Computed values

tetragonal Al5Co4Ti (space group No. 123)
functional: OFR2
E_f: -0.6 eV atom⁻¹